Calculated properties

## bare (010) surface of α-MoO3, ligand transfer O* + SOBr2 → O-SOBr* + Br*, which hands Br to a top Mo atom (originally bonded to 6 O), 1.29 nm^2 surface supercell
r2SCAN+rVV10 results
remark: the slab may be too thin
zero-point correction to the activation barrier (from the adsorbed state): -0.01 eV
zero-point correction to the transition-state energy (relative to the separated reactants): 0.01 eV
zero-point correction to the adsorption energy before reaction: 0.02 eV
zero-point correction to the reaction energy (from the separated reactants to the product): 0.03 eV

## cassiterite (SnO2), In incorporated on the Sn sublattice (In_Sn), charge +1, S = 1, approximately C2v symmetry
PBEsol on HSE06 geometries results
remark: not a gapped ground state in this method
net spin on all the In atoms: -0.01 electrons
net spin on all the O atoms: 2.06 electrons
net spin on all the Sn atoms: -0.05 electrons

## gas-phase ion-pair formation e⁻ + Mo(CO)(NH3) → Mo(NH3)⁻ (as loosely held pieces) + CO⁺ + e⁻
r2SCAN-D4//ωB97X-D3(BJ) results
remark: not checked against measurements
thermochemical threshold energy at 0 K: 15.10 eV

## Si0.5Ge0.5(100)-(2×1) with one H per dimer atom, after adsorption of 3.3 HCl per nm², 1.23 nm^2 surface supercell
rev-vdW-DF2//r2SCAN+rVV10 results
remark: a rebuilt layer, which a real surface needn't reach; one random arrangement of the alloy; r2SCAN+rVV10 missed its lab check on level shifts
shift of the vacuum level from the unmodified surface (against the potential deep in the slab): 0.42 eV